DFT results

crystal, symmetry, functional, result, measured
Ba6 Br1 N1 Sn2, R-3, HSE06, computed Eg (direct) 0.78 eV, -
In2Se3, Cmc21, r2SCAN+rVV10, computed Eg (direct) 1.18 eV, In2Se3 (phase not stated): smallest direct gap = 1.42 eV (direct)
α-titanium nitride iodide, -, HSE06, computed Eg (direct) 0.44 eV; computed band gap with SOC 0.37 eV, -
Hf1 Nb2 O7, C2/c, HSE06, computed Eg (direct) 4.60 eV; computed band gap with SOC 4.48 eV; density ρ 6.45 g cm⁻³; energy relative to the most stable decomposition products 21 meV per atom, -
Bi1 Ca2, I4/mmm, HSE06, computed Eg (direct) 0.69 eV, -
Ba1 Br3 Cl11 W6, P31c, HSE06, computed Eg (direct) 4.27 eV; computed band gap with SOC 3.99 eV, -
Ca1 Li1 Mg1 Sb1 Te1, P3m1, r2SCAN, computed Eg (direct) 2.76 eV, -
PtC2O2Cl2, Pma2, HSE06, computed Eg (direct) 3.51 eV, -
Hg1 Te4 Zn3, I-42m, HSE06, computed Eg (direct) 1.63 eV; computed band gap with SOC 1.33 eV, -
In1 S3 Sb1, R-3m, r2SCAN+rVV10, computed Eg (direct) 0.51 eV, -
B3 Na1 Se5, Pna21, r2SCAN, computed Eg (direct) 2.75 eV, -
RbTlAl2O4, R3, HSE06, computed Eg (direct) 5.18 eV, -
Cd2Sc3SbS8, R-3m, HSE06, computed Eg (direct) 2.05 eV; density ρ 3.81 g cm⁻³; energy relative to the most stable decomposition products 20 meV per atom, -
Po1 S2 Sc2, Immm, HSE06, computed Eg (direct) 1.60 eV, -
F6 Mn2 Pd1, Cm, r2SCANh, computed Eg (direct) 2.25 eV; density ρ 4.56 g cm⁻³; energy relative to the most stable decomposition products 71 meV per atom, -
Ag1 Na1 S4 Si1 Zn1, Pc, HSE06, computed Eg (direct) 3.80 eV, -